First-principles data

Task: estimate the LDA result for MgZnSe2 in P4/mmm (+6.75% shear strain between [110] and [001]).
Answer: Fermi-surface average of vF 3.596 10⁵ m/s